Crystal & Symmetry & Functional & Result \\
\hline
Sr$_2$TiO$_3$F$_2$ & P4/nmm & r2SCAN meta-GGA & rms displacement along one axis at 0 K (Sr) 0.040 Å; rms displacement along one axis at 0 K (Ti) 0.038 Å; rms displacement along one axis at 0 K (O) 0.060 Å; rms displacement along one axis at 0 K (F) 0.067 Å \\
BaAuAs & P6$_3$/mmc & r²SCAN+rVV10 & rms displacement along one axis at 0 K (Ba) 0.039 Å; rms displacement along one axis at 0 K (Au) 0.037 Å; rms displacement along one axis at 0 K (As) 0.044 Å \\
NiGa$_2$CrO$_6$ & C2/c & r²SCAN+U & rms displacement along one axis at 0 K (Ni) 0.038 Å; rms displacement along one axis at 0 K (Ga) 0.036 Å; rms displacement along one axis at 0 K (Cr) 0.036 Å; rms displacement along one axis at 0 K (O) 0.053 Å \\
Sr$_3$MnTiO$_7$ & I4mm & r²SCAN+U & rms displacement along one axis at 0 K (Sr) 0.038 Å; rms displacement along one axis at 0 K (Mn) 0.035 Å; rms displacement along one axis at 0 K (Ti) 0.037 Å; rms displacement along one axis at 0 K (O) 0.058 Å \\
LiRuF$_6$ & R-3 & r2SCAN meta-GGA & rms displacement along one axis at 0 K (Li) 0.092 Å; rms displacement along one axis at 0 K (Ru) 0.038 Å; rms displacement along one axis at 0 K (F) 0.067 Å \\
YCu$_2$ScTe$_4$ & P2/m & r²SCAN+rVV10 & rms displacement along one axis at 0 K (Y) 0.043 Å; rms displacement along one axis at 0 K (Cu) 0.053 Å; rms displacement along one axis at 0 K (Sc) 0.052 Å; rms displacement along one axis at 0 K (Te) 0.040 Å \\
Lu2GeO5 & Pnma & r2SCAN meta-GGA & rms displacement along one axis at 0 K (Lu) 0.029 Å; rms displacement along one axis at 0 K (Ge) 0.032 Å; rms displacement along one axis at 0 K (O) 0.053 Å \\
Y$_2$SiO$_4$S & Pbcm & r2SCAN meta-GGA & rms displacement along one axis at 0 K (Y) 0.036 Å; rms displacement along one axis at 0 K (Si) 0.039 Å; rms displacement along one axis at 0 K (O) 0.054 Å; rms displacement along one axis at 0 K (S) 0.053 Å \\